DFT results

r2SCAN run on ZrTa8Nb2, (001)-oriented film, approximately 7 Å thick, indexed in the ordered unit cell, with W on the outermost Ta sites finished: workfunction = 3.9 eV
PBEsol run on W2Si in No. 70, (0 1 0) surface plane, 4.2 Å thick film finished: workfunction = 4.3 eV
LDA run on Zr3Al2O in P4132, (001) surface, 7.3 Å film finished: workfunction = 3.8 eV
HSEsol run on RhCoPt2 in No. 166, (11-20) surface plane, 5.4 Å thick film (remark: doubtful) finished: workfunction = 5.0 eV
LDA run on Nb3Se2 in No. 139, freestanding sheet, 1L finished: workfunction = 4.2 eV
HISS run on Pd2Te3 in No. 167, (10-11) surface plane, 11.5 Å thick film finished: workfunction = 5.3 eV
r2SCAN+SOC run on LaZn2In in No. 51, (0 0 1) surface plane, 15.3 Å thick film finished: workfunction = 3.5 eV
LDA run on Zr2MoCu, (110)-oriented film, approximately 7 Å thick, with Zn on the outermost Cu sites finished: workfunction = 4.0 eV